compound, symmetry, method, result
Ni3Pt2Cu, C2/m, r2SCAN, average Bader volume of Ni 10.5 Å^3; average Bader volume of Pt 16.7 Å^3; average Bader volume of Cu 10.1 Å^3
Li3BP2O8, P-1, r2SCAN shifted to the HSE06 gap, "direct-transition absorption onset at α = 1 × 10⁴ cm⁻¹ 8.96 eV; theoretical absorption onset relative to the band gap 0.69 eV; direct-transition absorption onset at α = 10 × 10⁴ cm⁻¹ 9.77 eV; optical absorption coefficient for vertical transitions at a wavelength of 589 nm 0.00 per μm; ideal solar cell efficiency η (thickness L = 0.5 μm, direct absorption) 0.0 %"